Within WC, ordered PbS<sub>0.625</sub>Se<sub>0.375</sub> (C2/m, #12) (C2/m chemical order, 46% hetero-pairs) (remark: doubtful: it includes the strain energy of another functional's geometry) is found to have an energy relative to the Cm order with 42% unlike pairs of -1.006 meV/atom.

ordered Si<sub>0.75</sub>Ge<sub>0.25</sub>C (Cm, #8) (Cm chemical order, 38% hetero-pairs) was studied in HSE, where its energy relative to the Cm order with 42% unlike pairs equals -2.489 meV/atom.